DFT results

## amorphous 3:2:1 indium-gallium-zinc oxide, O atom (bonded to 2 In and 2 Zn; 3.62 Å from the defect) at interstitial H (charge +1; as a hydroxyl; nearest metals In at 2.4 Å, In at 2.6 Å, Ga at 3.0 Å, In at 3.1 Å and In at 3.3 Å)
DFT-r2SCAN results
remark: not checked against measurements; a learned potential made the glass; without the cell's charged background, about 0.2 eV higher per unit of positive charge; with the core hole its sign may differ
initial-state O 1s binding-energy shift (relative to its element's mean in the defect-free film): -0.06 eV
initial-state O 1s binding-energy shift (relative to the same atom without the defect): 0.04 eV

## initially bare Ge(100), with buckled dimers (p(2×2)), then modified (added F: 1.6 per nm²), recoil ejection of F from the surface, kick along the outward normal to the F atom, which has 1 F-Ge bond to the surface and is outermost, 1.28 nm² cell at 0 K
DFT-r2SCAN results
remark: this method missed its lab check on differences between elements' cohesive energies
frozen-atom removal energy (to take neutral F far away with every atom frozen): 4.80 eV

## TS2 of the aqueous In(OH)2(H2O)-SbH2 + H2O reaction (In–Sb cleavage, cluster model of InSb), 3 further explicit waters, in pure water, hydrolysis; at this point: H transfer
B3LYP-D4/C-PCM results
In-Sb distance (bond to the leaving group): 4.604 Å
magnitude of the imaginary frequency: 1230 cm-1

## GB diffusion of F in the Σ5 (210)[001] symmetric tilt GB of fcc Ir
DFT-PBEsol results
remark: the same calculation in r2SCAN missed its lab check
activation energy including any defect formation (along [001]): 1.43 eV
activation energy including any defect formation (along [1-20]): 1.52 eV
activation energy in the easiest direction minus the bulk's: -1.84 eV
activation energy in the easiest direction minus the bulk's, plus the segregation energy: -3.27 eV

## Ta(CH3)3Cl2* → Ta(CH3)2Cl2* + CH3* on TaSi2(10-12) with Si termination and a N(CH3)2 precoverage of 3.9 per nm², 1.53 nm² surface supercell
r2SCAN+rVV10//rev-vdW-DF2 results
remark: the same calculation in rev-vdW-DF2 missed its lab check on clean surfaces' barriers; the layer rearranges into a higher form than its reference, and a lower one may exist; getting through the layer probably has a higher barrier; it binds differently on the clean surface
energy of the transition state less that on the clean surface, both relative to the gas: 2.59 eV

## monoclinic hafnium oxide (P21/c, No. 14), Sc_Hf-Cu_i complex, net spin moment: 0 μB for charge +2, 1 μB for charge +1
DFT-r2SCAN results
remark: from an extrapolated curve; such barriers missed their lab check, and real ones can be far lower
classical capture barrier from the configuration-coordinate curves (electron capture at charge +2): 2.20 eV

## InAl7N8 (Cm), Sr on In's site, an ordered alloy
DFT-r2SCAN results
remark: the spin is unsure
unpaired electrons (charge +1): 2
unpaired electrons (charge 0): 1
unpaired electrons (charge -1): 0.0
local moment on the Sr atom (charge +1, in its PAW sphere): 0.19 μB

## α-cristobalite SiO2(101) surface with 4.9 single silanol groups per nm², band of the Si-O stretch of OH bonded to Si (mixed with the bend of OH bonded to Si; motion of the slab's own bonds; 9 modes per cell) at the reacting site before the step O-H* + Hf(OMe)4 → O-Hf(OMe)3* + MeOH, 1.6 nm² supercell
DFT-PBEsol results
remark: not checked against measurements
infrared intensity (per cell, field normal to the surface): 580 km/mol